Computed values

Compound, System, Method, Remark, Result
unsupported (101) nanosheet comprising 5 cationic layers of t-Hf₀.₅Zr₀.₅O₂ (P42/nmc), "bare slab biaxially strained by +3%, Hf and Zr on alternating cation planes, indices based on a 3.6 × 3.6 × 5.2 Å unit cell", r2SCAN+rVV10, not checked against measurements; it may have no barrier to the lower form; only metastable, spacing between cation layers 1 and 2 (counted from the polarization's positive face) 2.820 Å; spacing between cation layers 2 and 3 (counted from the polarization's positive face) 2.859 Å; spacing between cation layers 3 and 4 (counted from the polarization's positive face) 2.864 Å; spacing between cation layers 4 and 5 (counted from the polarization's positive face) 2.826 Å
a free-standing (001) film of 3 cation layers cut from monoclinic (P21/c) HfO2, bare, r2SCAN+rVV10, not checked against measurements; it may have no barrier to the lower form; only metastable, spacing between cation layers 1 and 2 (counted from the face with the higher vacuum level) 2.639 Å; spacing between cation layers 2 and 3 (counted from the face with the higher vacuum level) 2.612 Å
free-standing (111) slab of polar orthorhombic (Pca21) ZrO₂ with 8 cation layers, "polar axis along c, clean surfaces", r2SCAN+rVV10, not checked against measurements, spacing between cation layers 1 and 2 (counted from the polarization's positive face) 2.950 Å; spacing between cation layers 2 and 3 (counted from the polarization's positive face) 2.989 Å; spacing between cation layers 3 and 4 (counted from the polarization's positive face) 2.987 Å; spacing between cation layers 4 and 5 (counted from the polarization's positive face) 2.987 Å; spacing between cation layers 5 and 6 (counted from the polarization's positive face) 2.986 Å; spacing between cation layers 6 and 7 (counted from the polarization's positive face) 2.983 Å